When a neutral vacancy on the hafnium sublattice in tetragonal HfTaSe (P4/nmm, tetragonal) (24-site supercell, all Δμ = 0 relative to the elemental phases) is calculated with SevenNet-0 (machine-learned potential) (remark: doubtful: it includes the strain energy of another functional's geometry), the ΔEf is 1.75 eV.
We ran DFT (PBEsol) on a neutral vacancy on the fluorine sublattice in monoclinic NaAlAsO4F (C2/c, monoclinic) (32-site supercell, all Δμ = 0 relative to the elemental phases) (remark: doubtful) and found that its ΔEf is 6.39 eV.
When a neutral In vacancy (site 2 of 2) in TiPt12In3 (P4/mmm) (32-atom cell, from the pure elements) is calculated with OFR2 (remark: doubtful: it includes the strain energy of another functional's geometry), the ΔEf is 3.05 eV.
We ran hybrid DFT (HSE06) on a neutral vacancy on the sulfur sublattice (next to 3 Mo) in a sheet of Ta2WMo2S10 (30-site supercell, all Δμ = 0 relative to the elemental phases) (remark: doubtful: it includes the strain energy of another functional's geometry) and found that its ΔEf is 2.96 eV.
When a neutral vacancy on the rhodium sublattice in RhPdO2 delafossite (28-site supercell, all Δμ = 0 relative to the elemental phases) is calculated with BEEF-vdW (remark: doubtful: it includes the strain energy of another functional's geometry), the ΔEf is 1.28 eV.
When a neutral hafnium-on-zirconium antisite in trigonal ordered Hf0.5Zr0.5SeTe (P-3m1, trigonal) (48-site supercell, all Δμ = 0 relative to the elemental phases) is calculated with rVV10, the ΔEf is 0.19 eV.
When a neutral antimony-on-bismuth antisite (site 1 of 2) in monoclinic GeBiSbTe4 (P2, monoclinic) (28-site supercell, all Δμ = 0 relative to the elemental phases) is calculated with MACE-MPA-0 (machine-learned potential), the ΔEf is 0.21 eV.
We ran mBEEF on neutral oxygen at an interstitial site in trigonal Hf6GeAs2 (P31m, trigonal) (27-site supercell, all Δμ = 0 relative to the elemental phases) (remark: doubtful: it includes the strain energy of another functional's geometry) and found that its ΔEf is -4.07 eV.
When a neutral vacancy on the yttrium sublattice (next to 3 S and 3 Te) in triclinic Y3Te2S2 (P-1, triclinic) (35-site supercell, all Δμ = 0 relative to the elemental phases) is calculated with SOGGA (remark: doubtful: it includes the strain energy of another functional's geometry), the ΔEf is 3.50 eV.
When a neutral bismuth-on-copper antisite (3-fold site) in rhombohedral Cu4BiP10 (R3m, rhombohedral) (30-site supercell, all Δμ = 0 relative to the elemental phases) is calculated with hybrid DFT (HSE06) (remark: doubtful: it includes the strain energy of another functional's geometry), the ΔEf is 2.30 eV.
We ran DFT (r2SCAN) on a neutral vacancy on the phosphorus sublattice (site 4 of 5) in trigonal In3Ga3P5As (P3m1, trigonal) (36-site supercell, all Δμ = 0 relative to the elemental phases) and found that its ΔEf is 2.81 eV.
We ran r2SCAN+SOC on a neutral vacancy on the arsenic sublattice in trigonal CaLaPd2As2 (P-3m1, trigonal) (24-site supercell, all Δμ = 0 relative to the elemental phases) and found that its ΔEf is 3.26 eV.
We ran DFT (r2SCAN) on a neutral vacancy on the copper sublattice (6-fold site) in rhombohedral Cu4GaP10 (R3m, rhombohedral) (30-site supercell, all Δμ = 0 relative to the elemental phases) and found that its ΔEf is 1.77 eV.
We ran DFT (PBEsol) on a neutral vacancy on the calcium sublattice (8-fold site) in monoclinic Ca2PtGe2 (C2/m, monoclinic) (30-site supercell, all Δμ = 0 relative to the elemental phases) and found that its ΔEf is 3.05 eV.
When a neutral vacancy on the nickel sublattice in monoclinic Y3Co7Ni2 (C2/m, monoclinic) (36-site supercell, all Δμ = 0 relative to the elemental phases) is calculated with PET-OMat-S (machine-learned potential), the ΔEf is 1.24 eV.
When a neutral vacancy on the lanthanum sublattice (site 1 of 2) in monoclinic La3Pt2Si4 (C2/m, monoclinic) (27-site supercell, all Δμ = 0 relative to the elemental phases) is calculated with OFR2 (remark: doubtful: it includes the strain energy of another functional's geometry), the ΔEf is 4.65 eV.
When a neutral vacancy on the silver sublattice in hexagonal Ba2AgAuAs2 (P-6m2, hexagonal) (24-site supercell, all Δμ = 0 relative to the elemental phases) is calculated with DFT (r2SCAN), the ΔEf is 0.61 eV.
We ran hybrid DFT (HSE06) on a neutral cobalt interstitial in rhombohedral HfCoNiSi3 (R3m, rhombohedral) (24-site supercell, all Δμ = 0 relative to the elemental phases) (remark: doubtful: it includes the strain energy of another functional's geometry) and found that its ΔEf is -0.53 eV.
We ran BEEF-vdW on a neutral vacancy on the copper sublattice in hexagonal NiCu (P6_3/mmc, hexagonal) (copper-rich, 36 atoms/cell) (remark: doubtful: it includes the strain energy of another functional's geometry) and found that its ΔEf is 0.89 eV.
We ran hybrid DFT (HSE06) on a neutral vacancy on the hafnium sublattice (13-fold site) in rhombohedral Hf4O (R-3, rhombohedral) (oxygen-rich, 30 atoms/cell) (remark: doubtful: it includes the strain energy of another functional's geometry) and found that its ΔEf is 1.86 eV.
We ran PET-MAD-S 1.6 (machine-learned potential) on neutral argon at an interstitial site in cubic AuSb (Fm-3m, cubic) (antimony-rich, 32 atoms/cell) and found that its ΔEf is 2.12 eV.
We ran MACE-MPA-0 (machine-learned potential) on a neutral Rh vacancy (11-fold site) in SrRh6As4 (P-6m2) (33-atom cell, from the pure elements) and found that its ΔEf is 1.29 eV.
We ran hybrid DFT (HSE06) on neutral boron at an interstitial site in tetragonal Sc2ZrPd3 (P4/mmm, tetragonal) (24-site supercell, all Δμ = 0 relative to the elemental phases) (remark: doubtful: it includes the strain energy of another functional's geometry) and found that its ΔEf is -0.72 eV.
We ran hybrid DFT (HSE06) on neutral hydrogen at an interstitial site in trigonal FeNiAs (P31m, trigonal) (27-site supercell, all Δμ = 0 relative to the elemental phases) (remark: not the ground state; doubtful: it includes the strain energy of another functional's geometry) and found that its ΔEf is 1.41 eV.
We ran DFT (PBEsol) on a neutral vacancy on the tellurium sublattice (6-fold site) in monoclinic PdSnTe4 (P2/m, monoclinic) (24-site supercell, all Δμ = 0 relative to the elemental phases) and found that its ΔEf is 1.17 eV.
When a neutral magnesium interstitial in rhombohedral ordered Mg0.5Cd0.5S (R3m, rhombohedral) (32-site supercell, all Δμ = 0 relative to the elemental phases) is calculated with PET-OMat-S+D3(BJ) (machine-learned potential), the ΔEf is 1.53 eV.
When a neutral vacancy on the tin sublattice in tetragonal ordered ZrSn0.5Si0.5Te (P-4m2, tetragonal) (24-site supercell, all Δμ = 0 relative to the elemental phases) is calculated with hybrid DFT (HSE06) (remark: doubtful: it includes the strain energy of another functional's geometry), the ΔEf is 2.22 eV.
We ran DFT (PBEsol) on a neutral zirconium-on-scandium antisite (3-fold site) in rhombohedral Sc8ZrN6 (R-3, rhombohedral) (30-site supercell, all Δμ = 0 relative to the elemental phases) and found that its ΔEf is 0.34 eV.
When a neutral vacancy on the arsenic sublattice (next to 3 W) in trigonal ordered W0.5Mo0.5AsBr (P3m1, trigonal) (24-site supercell, all Δμ = 0 relative to the elemental phases) is calculated with r2SCAN+D3(BJ), the ΔEf is 3.00 eV.
We ran r2SCAN+D3(BJ) on a neutral Sb vacancy (site 1 of 3) in SbS (P-3m1) (36-atom cell, Sb-rich) and found that its ΔEf is 1.03 eV.
We ran DFT (r2SCAN) on a neutral carbon-on-silicon antisite (site 5 of 12) in rhombohedral Si6C (R3m, rhombohedral) (silicon-rich, 42 atoms/cell) and found that its ΔEf is -1.64 eV.
When a neutral zinc interstitial in tetragonal Sr2ZnGa4Ge3 (P-4m2, tetragonal) (40-site supercell, all Δμ = 0 relative to the elemental phases) is calculated with hybrid DFT (HSE06) (remark: doubtful: it includes the strain energy of another functional's geometry), the ΔEf is 2.10 eV.